{"compound": "orthorhombic CdPbGeO4", "space_group": "Pmc2_1", "method": "LDA", "calculated VBM–CBM gap [eV]": 0.00}